Q: What does rev-vdW-DF2//r2SCAN+rVV10 give for the reaction F(g) → F(surface) on clean Ag(100) surface after uptake of 3.0 F atoms/nm² (1.33 nm² cell) (remark: r2SCAN+rVV10 missed its lab check)?
A: The cumulative average reaction energy up to this coverage, starting from zero is -3.83 eV.